Computed values

Ba8Au2In (C2/m) / r²SCAN / net spin moment (with spin-orbit coupling): 0.21 μB per formula unit
LaFeCoGe2 (I-4m2) / r²SCAN / mean Bader charge (La): 1.52 e / mean Bader charge (Fe): 0.15 e / mean Bader charge (Co): -0.15 e / mean Bader charge (Ge): -0.76 e
Sc2HfZr6 (C2/m) / r²SCAN / permittivity at 633 nm (ε1): -2.5 / permittivity at 633 nm (ε2): 25
La2B3Br (P-6m2) / r²SCAN / mean Bader charge (La): 1.37 e / mean Bader charge (B): -0.63 e / mean Bader charge (Br): -0.86 e
Na9GdSi4S12 (C2) / r²SCAN / field gradient Vzz (Gd): -4.63 ×10²¹ V/m² / field gradient's asymmetry (Gd): 0.02 / quadrupole coupling size (Gd): 142 MHz / highest NQR line (Gd): 71.0 MHz
SnSb2Te4 (Cmcm) / r2SCAN+rVV10 / computed band gap with spin-orbit coupling: 0.00 eV
LiSr3As2H (Pnma) / r²SCAN / electron mass (along a): 0.64 m_e / electron mass (along b): 0.95 m_e / electron mass (along c): 2.4 m_e
ScZr3 (Pmmn) / r²SCAN / plasma frequency: 3.12 eV / rms Fermi velocity: 3.61 ×10⁵ m/s / resistivity times mean free path: 19.8 ×10⁻¹⁶ Ω m² / lowest plasma frequency: 2.94 eV / highest plasma frequency: 3.38 eV / resistivity times mean free path along best axis: 16.4 ×10⁻¹⁶ Ω m²
CsLaMgSe3 (Cmcm) / r2SCAN+rVV10 / electrons per atom (filled shells, Cs 5p): 6.0 / band centre from the valence band top (filled shells, Cs 5p): -7.56 eV / electrons per atom (filled shells, La 5d): 1.8 / electrons per atom (filled shells, La 4f): 0.2 / band centre from the valence band top (filled shells, La 4f): -0.64 eV / electrons per atom (filled shells, Se 4p): 5.0
CrSn2F6 (P-1) / r2SCAN+U+rVV10 / electron mass (at 18° from c): 0.48 m_e / electron mass (at 19° from the normal to the ac plane): 0.75 m_e / electron mass (at 2° from the normal to the bc plane): 1.2 m_e
Sr2MgAs2 (Cmc21) / r2SCAN+rVV10 / bulk over shear modulus: 1.56 / longitudinal sound speed: 4.48 km/s / transverse sound speed: 2.64 km/s / mean sound speed: 2.92 km/s / Debye temperature: 285 K / minimum lattice thermal conductivity: 0.58 W/(m K)
C14H10N2Se (C2/c) / r2SCAN+rVV10 / electrons per atom (filled shells, C 2p): 2.8 / band centre from the valence band top (filled shells, C 2p): -4.60 eV / electrons per atom (filled shells, H 1s): 0.7 / band centre from the valence band top (filled shells, H 1s): -5.68 eV / electrons per atom (filled shells, N 2p): 3.4 / band centre from the valence band top (filled shells, N 2p): -3.48 eV
AgCu2InF8 (I-4) / r2SCAN+U / nearest neighbours (Cu–F): 1.90 Å / nearest neighbours (In–F): 2.14 Å / nearest neighbours (Ag–F): 2.40 Å
Ti4GaC2 (Cmcm) / r²SCAN / elastic constant (C11): 350 GPa / elastic constant (C12): 115 GPa / elastic constant (C13): 97.8 GPa / elastic constant (C22): 298 GPa / elastic constant (C23): 116 GPa / elastic constant (C33): 306 GPa
HfCuZnSn (Pmmm), 119Sn Mössbauer spectrum / r²SCAN / isomer shift against CaSnO3 or SnO2 (Sn): 1.72 mm/s / quadrupole splitting (Sn): -1.66 mm/s / field gradient Vzz (Sn): 19.9 ×10²¹ V/m² / field gradient's asymmetry (Sn): 0.19
ferroelectric RbH2PO4 (Fdd2) / r²SCAN / mean Bader basin volume (Rb): 27.0 Å³ / mean Bader basin volume (H): 1.2 Å³ / mean Bader basin volume (P): 2.9 Å³ / mean Bader basin volume (O): 18.0 Å³